Simulation summary

DFT-PBEsol predicts that the band of the bend of CH bonded to two C and Ru (the 2nd highest in wavenumber of 6 such; one mode per cell) at the reacting site before the step O-Ru(C5H5)(CO)2* + H2O → O-Ru(OH)(CO)2* + CpH (earlier: RuCpEt(CO)2 binds at O-H and loses Et as C2H6) on low-cristobalite SiO2(101) (single-silanol coverage: 4.9 nm⁻²) (slab model with a cell area of 1.6 nm²) (remark: not checked against measurements) has an infrared intensity (per cell, field normal to the surface) of 0.0 km/mol.